First-principles data

Q: What does PBEsol give for rocksalt ytterbium monoselenide (+3% biaxial strain in the (001) plane, other dimensions held)?
A: The lowest optical phonon at the zone centre (negative if imaginary) is 109.5 cm⁻¹, the mean electronic relative permittivity is 5.947, the long-wavelength refractive index (mean over directions) is 2.439 and the birefringence (extraordinary less ordinary index) is 0.016.

Q: What does MACE-MPA-0 (machine-learned potential) give for GaBiAsSb [#160]?
A: The bulk modulus is 39 GPa.